{"compound": "Cs2SiCl5I", "space_group": "No. 107", "method": "AM05", "volume [Å³ per atom]": 32.9}